Calculated properties

With HISS, we obtain for Pd on Sn's site in rutile SnO2 in P42/mnm (net spin 0 μB at charge 0 and 1 μB at charge -1) (remark: this method missed its lab check) a transition level above valence band (0/-1) of 3.14 eV and a transition level below conduction band (0/-1) of 0.91 eV.
With r2SCAN meta-GGA, we obtain for substitutional Li on the In site in zincblende InP (charge -2, Td symmetry, local vibrational mode: the highest of 3, 3-fold degenerate) an isotope shift of the harmonic wavenumber (⁶Li in place of ⁷Li at the defect's Li) of 26.4 cm-1.
With HSE06 on r²SCAN geometries, we obtain for a Ga atom (bonded to 5 O; 3.99 Å from the defect) at an O vacancy holding one H (charge +1; as H on metal; the missing O was bonded to 2 In and 1 Ga; nearest metals Ga at 1.9 Å, In at 2.3 Å, In at 2.3 Å, Zn at 3.0 Å and In at 3.7 Å) in amorphous In-Ga-Zn-O (In:Ga:Zn = 1:2:1) (remark: such values missed their lab check; a learned potential made the glass) a quadrupole coupling C_Q of ⁷¹Ga of -19.2 MHz.
With r²SCAN+rVV10, we obtain for a Si atom (in ClH2Si; bonded to 2 H and Cl, and to Pt of the surface) of the adsorbed product of the step SiH2Cl2 → SiH2Cl* + Cl* on bare Pt(111) (coverage 0.94 per nm²) (remark: the program warned about the relaxation's electronic state; the product may have lower forms) a bond length Si-H of 1.48 Å, a bond length Si-Cl of 2.15 Å, a bond length Si-Pt (to the surface) of 2.26 Å and a height above the adsorbate-free surface's top heavy atom of 2.4 Å.
Calculations on a complex of substitutional N on the As site and a Ga antisite on the As site in cubic GaAs (charge -1, spin 1/2, about C1 symmetry, nucleus: As with 4 Ga at 2.45 to 2.50 Å, 4.0 Å from the atom with the most spin) with r²SCAN on HSE06 geometries yield a quadrupole coupling eQVzz/h of ⁷⁵As of -15.7 MHz and a net spin on the atom (in its Voronoi cell) of 0.052 electrons.
With rev-vdW-DF2, we obtain for the band of the antisymmetric Mo-Cl stretch of Cl bonded to Co and Mo (one mode per cell) at the reacting site after the step MoOCl4 → MoOCl3* + Cl* on bare Co(0001) (0.8 nm² cell) (remark: such values missed their lab check in r2SCAN+rVV10; the product may have lower forms) a harmonic wavenumber of 332 cm-1.
Calculations on interstitial Zn in amorphous Y$_2$O$_3$ (+2 charge state, average over supercells) with PBEsol on r²SCAN geometries (remark: not checked against measurements; a learned potential made the glass; a lower path may be missing; the glass settles at the lowest site, which raises the barrier) yield a barrier to migrate 10 Å from its lowest site of 3.22 eV.
With r2SCAN meta-GGA, we obtain for W diffusing by the vacancy mechanism in Pd$_2$Si in #189 (replacing palladium, with a palladium-site vacancy as its partner) (remark: not checked against measurements) a solute-vacancy binding energy (positive if they attract) of 0.15 eV.
Calculations on the reaction N-H* + Fe(iPr-amd)2 → N-Fe(iPr-amd)* + HiPr-amd (first ligand exchange; iPr-amd = N,N'-diisopropylacetamidinato) on β-Si$_3$N$_4$(0001) bearing 6.0 NH$_2$ groups and 6.0 NH groups per nm² (surface supercell of 1.50 nm²) with HSE06-D3(BJ)//r²SCAN+rVV10 (remark: not checked against measurements) yield an adsorption energy before reaction (negative if bound) of -1.03 eV, a reaction energy (from the separated reactants to the separated products) of 0.16 eV, a reaction energy (from the separated reactants to the separated products, at the best site found) of -0.24 eV, a reaction energy (from the separated reactants to the adsorbed products, before desorption) of -0.66 eV and a desorption energy of the gaseous product of 0.82 eV.
Calculations on a surface Hf atom (bonded to 5 O, and to F of the adsorbate; 0.9 Å below the adsorbate-free surface's top heavy atom) beside intact adsorbed NF3 on bare monoclinic HfO2(001) (coverage 0.95 per nm²) with HSE06 ΔSCF on r²SCAN+rVV10 geometries (remark: its lab check passed, but had no case like this; the surface is metastable, as it has a lower form; at best metastable, as a reacted form is lower; less sure for a transition metal in a compound) yield a core-level Hf 4f7/2 binding-energy shift (relative to the substrate's own line) of 0.14 eV.
With rev-vdW-DF2, we obtain for Hf/N-terminated HfN(100) with adsorbed Hf(CH$_3$) a net Bader charge on the adsorbate of 0.01 e, a work function change on adsorption (one adsorbate per 1.03 nm²) of 0.07 eV and a highest harmonic wavenumber of the adsorbate of 2932 cm-1.
With rev-vdW-DF2 with HSE06 band edges, we obtain for P on Mg's site in MgZnO2 in Pmc21 (an ordered alloy, with the pure elements as reservoirs) (remark: an unsure finite-size correction; not checked against measurements) a formation energy with Fermi level in mid gap of 1.08 eV and a most stable charge with Fermi level in mid gap of 3 e.
With HSE06 on r²SCAN geometries, we obtain for an O atom (bonded to 1 Ga and 3 Zn; 3.70 Å from the defect) at interstitial H (charge +1; as a hydroxyl; nearest metals Zn at 2.4 Å, Zn at 2.4 Å, Zn at 2.5 Å, In at 2.8 Å and Ga at 2.8 Å) in amorphous In-Ga-Zn-O (In:Ga:Zn = 1:3:6) (remark: such values missed their lab check; a learned potential made the glass; includes a lasting rearrangement of the glass) a quadrupole coupling C_Q of ¹⁷O of 2.69 MHz.
Calculations on polar orthorhombic (Pca21) HfO2 with Sc on 3.12% of the cation sites and V on 3.12% of the cation sites (stress-free, one quasi-random Hf30ScVO64 cell, single domain, axis 1 the long one and 3 along the polarization as counted from fluorite) with r²SCAN+rVV10 (remark: not checked against measurements) yield an elastic constant C11 of 349 GPa, an elastic constant C22 of 396 GPa, an elastic constant C33 of 394 GPa, an elastic constant C23 of 126 GPa, an elastic constant C13 of 100 GPa and an elastic constant C12 of 129 GPa.
Calculations on the ligand transfer F* + SiBr(CH3)3 → Br* + SiF(CH3)3, which hands Br to a top Si atom (originally bonded to 3 O and 1 F) on SiO$_2$(101) (α-cristobalite) with 4.9 F nm⁻² (cell area 1.63 nm²) with HSE06-D3(BJ)//r²SCAN+rVV10 (remark: not checked against measurements) yield an adsorption energy before reaction (negative if bound) of -0.50 eV, a reaction energy (from the separated reactants to the separated products) of 0.15 eV, a reaction energy (from the separated reactants to the adsorbed products, before desorption) of -0.21 eV and a desorption energy of the gaseous product of 0.36 eV.
With rev-vdW-DF2//r²SCAN+rVV10, we obtain for the reaction O-GaEt2* + H2O → O-GaEt(OH)* + C2H6 (co-reactant's ligand exchange; following O-H* + GaEt3 → O-GaEt2* + C2H6; the grafted Ga is bonded to one O and one OH of the surface) on hydroxylated bixbyite In$_2$O$_3$(111) surface with a bridging OH density of 3.4 nm⁻² (surface supercell of 1.78 nm²) (remark: not checked against measurements) an adsorption energy before reaction (negative if bound) of -0.96 eV, a reaction energy (from the separated reactants to the separated products) of -0.77 eV, a reaction energy (from the separated reactants to the separated products, at the best site found) of -1.17 eV, a reaction energy (from the separated reactants to the adsorbed products, before desorption) of -1.01 eV and a desorption energy of the gaseous product of 0.24 eV.
With CCSD(T)//ωB97X-D3(BJ), we obtain for the gas-phase ligand exchange SiH(CH3)3 + SiH3N(CH3)2 → SiH(CH3)2(N(CH3)2) + SiH3CH3 (remark: not checked against measurements) a reaction enthalpy at 298 K of -6.3 kJ/mol.
Calculations on the aqueous Ge(OH)F$_2$-SiH$_3$ + HF reaction (Ge–Si cleavage, SiGe cluster model) (3 additional explicit water molecules, 1 M etchant, associative mechanism) with r²SCAN-D4/SMD//B3LYP-D4 (remark: this method missed its lab check; in ωB97M-V/SMD it lies below a neighboring minimum, so is no barrier from that side) yield a Gibbs energy of the first transition state relative to the separated reactants (Ge-F forms and H transfer, 25 °C) of 15.7 kJ/mol.
With r²SCAN+rVV10, we obtain for Ta(NMe2)5 adsorbed on bare GaN(10-10) (coverage 0.55 per nm², intact) (remark: not checked against measurements; at best metastable, as a reacted form is lower in r2SCAN+rVV10) an adsorption energy (negative if bound) of -2.49 eV.
With DD-r²SCAN, we obtain for substitutional Ca on the Ga site in β-Ga$_2$O$_3$ (Ga sublattice position coordinated by 6 O atoms, mean separation 2.00 Å, total spin magnetization 1 μB (charge state 0), 0 μB (charge state -1)) (remark: such values missed their lab check) an emission width at 0 K (electron capture at charge 0) of 0.59 eV.
With LAK on r²SCAN geometries, we obtain for an O atom (bonded to 3 Ga; 2.74 Å from the defect) at an O vacancy holding two H (charge 0; as two H on metals; the missing O was bonded to 2 Ga and 1 Zn; nearest metals Ga at 1.8 Å, Zn at 2.0 Å, Ga at 2.8 Å, Zn at 3.2 Å and Zn at 3.3 Å) in a-Ga-Zn-O (cation ratio Ga:Zn = 1:5) (remark: such values missed their lab check; a learned potential made the glass; includes a lasting rearrangement of the glass) a quadrupole coupling C_Q of ¹⁷O of 4.78 MHz.
Calculations on Y,F-codoped polar orthorhombic Hf$_{0.5}$Zr$_{0.5}$O$_2$ (Pca2₁) with Y on 12.5% of cation sites and F on 6.25% of anion sites (zero stress, single Hf$_{14}$Zr$_{14}$Y$_4$O$_{60}$F$_4$ SQS, homogeneous polarization switching via Pbcm, O ions crossing the cation planes) with r²SCAN+rVV10 (remark: this method missed its lab check; real films switch at far lower fields) yield an intrinsic coercive field from the path's steepest slope (forward) of 15.5 MV/cm and an intrinsic coercive field from the path's steepest slope (backward) of 14.9 MV/cm.
Calculations on the recoil ejection of H from the surface of slab of Si(100)-(2×1) with each dimer atom capped by one H and HF subsequently added at an areal density of 1.7 nm⁻² (outermost H coordinated to 1 Si of the surface, kicked straight out along the normal, lateral cell area 1.18 nm², 0 K) with r2SCAN meta-GGA (remark: on a coarse k-mesh that may miss the band edges) yield a calculated band gap of the slab (before the kick) of 1.77 eV.
With rev-vdW-DF2, we obtain for HCOOH on the (110) surface of molybdenum precovered with 1.7 (CH$_3$)$_3$CN species per nm² (A = 1.75 nm²) (remark: this method missed its lab check on clean surfaces; the clean surface's cell may differ in width) a change in adsorption energy from the clean surface (positive if weaker) of -0.04 eV.